First-principles data

V_O + F near the interface of a-HfO<sub>2</sub> on a-InGaZn<sub>4</sub>O<sub>7</sub>, 1.8 Å into the a-InGaZn<sub>4</sub>O<sub>7</sub> from interface 1 by HSE06 hybrid DFT (remark: one site in one model; shallow levels aren't counted) -> only stable charge state within the gap of amorphous InGaZn<sub>4</sub>O<sub>7</sub> 1 e